First-principles data

interstitial O at the interfaces of SiO$_2$ on both polar surfaces of Al$_{0.25}$Ga$_{0.75}$N, 0.4 Å into the amorphous SiO2 from interface 2, the N face, (000-1), of Al0.25Ga0.75N against SiO2, bonded to 1 N + 1 Si at charge +1, bonded to 1 Al + 1 Ga + 1 Si at charge -2; r²SCAN (remark: one site in one model; includes a wider rearrangement of the stack; the same calculation in HSE06 missed its lab check); energy of the +1/0 transition level relative to the valence-band edge of Al$_{0.25}$Ga$_{0.75}$N 0.39 eV